Task: estimate the HSE06 result for the point defect Cᵢ in 4H-SiC (4H polytype, charge 0, spin 1, about Cs symmetry, nucleus: Si with 4 C at 1.85 to 1.89 Å, 5.33 Å from the atom with the most spin, mean of 4 alike) (remark: the isotropic part lacks core polarization).
Answer: eigenvalue of A(²⁹Si) closest to zero -13.2 MHz, ²⁹Si principal hyperfine coupling constant (intermediate in magnitude) -13.3 MHz and largest-magnitude principal component of A(²⁹Si) -16.0 MHz

Task: estimate the HSE06 ΔSCF on r2SCAN+rVV10 geometries result for a Hf atom (in BCl2H5HfN3; bonded to 3 N, and to 4 N of the surface) of the adsorbed product of the step Hf-N-H* + BCl3 → Hf-N-BCl2* + HCl (earlier: HfCl4 binds at N-H and loses Cl as HCl, then NH3 replaces the grafted group's Cl with NH2, releasing HCl (three times)) on β-Si3N4(0001) with 6.0 NH2 and 6.0 NH per nm² (coverage 0.67 per nm²) (remark: its lab check passed, but had no case like this; its calibration, in a metal, may not carry over; the product may have lower forms; less sure for a transition metal in a compound).
Answer: Hf 4f7/2 BE (vs. E_vac of the adsorbate-free surface, one-point calibration to experiment) 19.37 eV

Task: estimate the PBEsol ΔSCF on r2SCAN+rVV10 geometries result for a surface Ru atom (bonded to 9 Ru, and to Cl of the adsorbate; level with the adsorbate-free surface's top heavy atom; one of 3 alike) beside adsorbed atomic Cl on clean Ru(0001) surface (adsorbate coverage of 0.99 per nm²).
Answer: Ru 3d5/2 core-level binding energy relative to EF (calibrated against one experimental peak) 279.77 eV and Ru 3d5/2 binding energy shift relative to the substrate peak -0.23 eV

Q: What does rev-vdW-DF2 on r2SCAN+rVV10 geometries give for one He atom in hydrogenated amorphous silicon carbide (SiC:H) with 42% H (modelled as Si40C44H60) (at one cell's bottleneck, in a ring of 14 Si and 14 C atoms, centred 1.23 Å from the nearest atom of the undisturbed glass, closest contact He to H 1.78 Å) (remark: not checked against measurements; the glass is a bond-switching model)?
A: The activation energy of permeability (peak of the lowest-barrier path across the glass, gas-phase reference) is 0.63 eV and the migration barrier from the lowest-energy site to the highest saddle point on the most favorable path through the glass is 0.65 eV.